Simulation summary

the gas-phase dissociative electron attachment e⁻ + SiCl(OH) → SiCl + OH⁻ by r2SCAN-D4//ωB97X-D3(BJ) (remark: not checked against measurements) -> Eth (thermochemical, 0 K) 3.54 eV